[r²SCAN+rVV10] hexagonal CsN8Sc4Zr3 (P-6m2): net moment = 0.00 μB/atom
[r²SCAN] tetragonal AuCs2I5Pd (P4/mmm): volume = 41.6 Å³/atom